Task: estimate the harmonic transition-state theory on RPBE//rev-vdW-DF2 result for the reaction MoCp2Cl2* → MoCp2Cl* + Cl* on Mo(110) precovered with 9.1 NH per nm² (1.75 nm² cell) (remark: the layer has a lower arrangement that the search missed; the layer rearranges into a higher form than its reference, and a lower one may exist; any barrier to entering the layer is left out; may be too fast, as any rise to the separated fragments isn't counted).
Answer: log10 γ (reaction probability per gas-phase collision with the surface, no blocking by the layer, 300 °C) -8.1